Calculated properties

shorted FeCAP made of (001)-oriented Pca21 Hf₀.₅Zr₀.₅O₂ and Rh(110) electrodes, 8 cation planes thick, ordered alloy, fcc Rh strained to fit the film, abrupt single-domain model, polarization counted from cubic fluorite, at the interface that the polarization points away from by r2SCAN+rVV10 (remark: not checked against measurements) => film–electrode spacing, measured from the outermost cations to the first electrode plane 2.86 Å, buckling of the interfacial electrode plane 0.22 Å, net charge of the nearer electrode half by Bader partitioning, normalised to interface area 1.40 e/nm², avg. Bader charge, outermost film O -1.14 e, furthest extent of the film's oxygen beyond its last cation layer towards the electrode 1.44 Å
a shorted capacitor of wurtzite AlN (0001) between CoAl(110) electrodes, 8 cation planes thick, CsCl-type CoAl strained to fit the film, abrupt single-domain model, at the interface that the polarization points toward by r2SCAN+rVV10 (remark: not checked against measurements) => film–electrode spacing, measured from the outermost cations to the first electrode plane 2.44 Å, buckling of the interfacial electrode plane 0.15 Å, net charge of the nearer electrode half by Bader partitioning, normalised to interface area -5.44 e/nm², avg. Bader charge, outermost film N -2.40 e, furthest extent of the film's nitrogen beyond its last cation layer towards the electrode -0.60 Å